Computed values

Crystal	Symmetry	Method	Remark	Result
TaNbMo₂P₄	Amm2	PET-OMat-S (machine-learned potential)	-	average volume per atom 15.3 Å³ per atom
Pt2Au	Immm	DFT-LDA	doubtful: it includes the strain energy of another functional's geometry	formation energy from the elements 0.11 eV/atom